{"compound": "chalcopyrite CuGaSe2", "space_group": "I-42d", "system": "(110) surface, 6.0 Å film", "method": "SevenNet-l3i5 (machine-learned potential)", "E_surf [J m-2]": 0.32}
{"compound": "MgO4Zn3", "space_group": "Amm2", "system": "(010) face, film 7.7 angstroms in thickness", "method": "DFT (LDA)", "remark": "doubtful: the cell's symmetry or starting geometry may have kept it from a lower structure", "E_surf [J m-2]": 3.10}
{"compound": "wurtzite gallium antimonide", "system": "(11-20) face, film 8.6 angstroms in thickness", "method": "DFT (LDA)", "remark": "doubtful: it includes the strain energy of another functional's geometry", "E_surf [J m-2]": 0.58}
{"compound": "Al3As2Ga2P3", "space_group": "Imm2", "system": "(100) face, film 7.9 angstroms in thickness", "method": "PET-MAD-S 1.6 (machine-learned potential)", "E_surf [J m-2]": 0.86}
{"compound": "S4TeZn5", "space_group": "I-4m2", "system": "(100) face, film 3.9 angstroms in thickness", "method": "r²SCAN+D3(BJ)", "remark": "doubtful: it includes the strain energy of another functional's geometry", "E_surf [J m-2]": 0.50}
{"compound": "C3TaTiV", "space_group": "I4mm", "system": "(110) face, film 4.3 angstroms in thickness", "method": "PET-OMAD-S (machine-learned potential)", "E_surf [J m-2]": 1.78}
{"compound": "B2 MnNi", "system": "(110) face, film 6.2 angstroms in thickness", "method": "DFT-PBE", "E_surf [J m-2]": 1.77}
{"compound": "Fe2MnNi3", "space_group": "Pmmm", "system": "(110) face, film 6.1 angstroms in thickness", "method": "DFT-PBEsol", "E_surf [J m-2]": 2.43}
{"compound": "HfPdSi", "space_group": "Pnma", "system": "(001) surface, 7.5 Å film", "method": "DFT-PBEsol", "E_surf [J m-2]": 2.61}
{"compound": "O4SnTi", "space_group": "Pmn21", "system": "(100) face, film 6.2 angstroms in thickness", "method": "rigid-ion Morse (force field)", "E_surf [J m-2]": 2.06}
{"compound": "Ge2Rh2Y", "space_group": "I4/mmm", "system": "(100) face, film 4.1 angstroms in thickness", "method": "DFT-r2SCAN", "E_surf [J m-2]": 1.66}
{"compound": "hexagonal CoGeMn", "space_group": "P63/mmc", "system": "(11-20) face, film 6.1 angstroms in thickness", "method": "DFT-PBEsol", "remark": "doubtful: it includes the strain energy of another functional's geometry", "E_surf [J m-2]": 2.12}
{"compound": "phenacite-type germanium(IV) nitride", "system": "(0001) face, film 4.6 angstroms in thickness", "method": "PET-OMat-S+D3(BJ) (machine-learned potential)", "E_surf [J m-2]": 2.28}
{"compound": "FeMnNi", "space_group": "P3m1", "system": "(11-20) face, film 6.1 angstroms in thickness", "method": "DFT-PBEsol", "remark": "doubtful", "E_surf [J m-2]": 3.26}
{"compound": "PtTe2", "space_group": "P-3m1", "system": "(10-10) surface, 7.0 Å film", "method": "PET-MAD-S 1.6 (machine-learned potential)", "E_surf [J m-2]": 0.46}
{"compound": "InGaNAs", "space_group": "R3m", "system": "(11-20) surface, 7.4 Å film", "method": "PET-MAD-S 1.6 (machine-learned potential)", "E_surf [J m-2]": -0.06}
{"compound": "MoRu", "space_group": "P-6m2", "system": "(11-20) face, film 6.9 angstroms in thickness", "method": "PET-MAD-S 1.6 (machine-learned potential)", "E_surf [J m-2]": 2.90}
{"compound": "cubic dicalcium silicide", "system": "(111) face, film 16.6 angstroms in thickness", "method": "r²SCAN+D3(BJ)", "remark": "doubtful: it includes the strain energy of another functional's geometry", "E_surf [J m-2]": 0.65}
{"compound": "As2Ga3P", "space_group": "Imm2", "system": "(100) face, film 4.0 angstroms in thickness", "method": "PET-MAD-S 1.6 (machine-learned potential)", "E_surf [J m-2]": 0.60}
{"compound": "Cu2NbTi", "space_group": "P2/m", "system": "(100) face, film 9.6 angstroms in thickness", "method": "DFT (LDA)", "remark": "doubtful: it includes the strain energy of another functional's geometry", "E_surf [J m-2]": 2.47}
{"compound": "CGeSi4", "space_group": "Cm", "system": "(010) face, film 7.1 angstroms in thickness", "method": "DFT-PBEsol", "E_surf [J m-2]": 1.33}
{"compound": "niobium phosphide (NbP)", "space_group": "I41md", "system": "(110) face, film 8.2 angstroms in thickness", "method": "DFT-PBEsol", "remark": "doubtful: it includes the strain energy of another functional's geometry", "E_surf [J m-2]": 2.50}
{"compound": "AlN3ScY", "space_group": "P3m1", "system": "(11-20) face, film 4.7 angstroms in thickness", "method": "DFT-PBE", "remark": "doubtful: it includes the strain energy of another functional's geometry", "E_surf [J m-2]": 2.28}
{"compound": "CoNiAs2", "space_group": "P-3m1", "system": "(11-20) surface, 3.6 Å film", "method": "SevenNet-l3i5 (machine-learned potential)", "E_surf [J m-2]": 0.67}